{"formula": "a Ga dangling bond (backed by two As and one O) near the interface of Al2O3 on cation-terminated In0.5Ga0.5As(001)", "case": "0.5 Å into the In0.5Ga0.5As from interface 1, the upper cation-terminated (001) face of In0.5Ga0.5As against Al2O3, total charge +1, reaction: Ga-H + H in a bond of the channel → bare Ga + H2", "xc": "HSE06", "remark": "one path at one site in one model; the bonds that change differ from those named; the reactants have a lower arrangement; not checked against measurements", "forward barrier height [eV]": 0.80}
{"formula": "silicon–carbon bond cleavage by HF under aqueous conditions for SiC or SiCO modeled as the cluster Si(OH)3-CH2SiH3", "case": "3 extra explicit H2O, [etchant] = 1 M, dissociative mechanism", "xc": "PBE0-D3(BJ)/SMD//B3LYP-D4", "remark": "this method missed its lab check", "activation free energy at 25 °C (largest rise from the reactants or any earlier minimum) [kJ mol⁻¹]": 148.8, "base-10 logarithm of the per-bond Eyring rate in s⁻¹ at 25 °C and an etchant concentration of 1 mol L⁻¹": -13.3}